Computed values

When KB₂H₇ in No. 44 is calculated with DD-r²SCANH, the theoretical bandgap energy is 9.9 eV. When Ir₂NbSb in No. 225 is calculated with r²SCAN+rVV10, the enthalpy of formation is 0.1 eV atom⁻¹. When SrCuTeF in No. 129 is calculated with HSE06 with spin-orbit coupling, the theoretical bandgap energy is 2.3 eV. We ran r²SCAN on FeOs₂As₆ in No. 58 and found that its enthalpy of formation is -0.2 eV atom⁻¹. When beta-RbCrCl₃ in No. 12 is calculated with GGA-PBE, the cell volume per atom is 28 Å³/atom. When CeTcFeB₆ in No. 44 is calculated with r²SCAN, the net magnetization is 0.0 μ_B/atom. When NiMn₂VO₆ in No. 1 is calculated with r²SCAN+rVV10, the decomposition energy ΔE_d (compound minus competing phases) is 25 meV per atom. We ran r²SCAN+U on CaFe3O5 in Cmcm and found that its theoretical bandgap energy is 1.5 eV.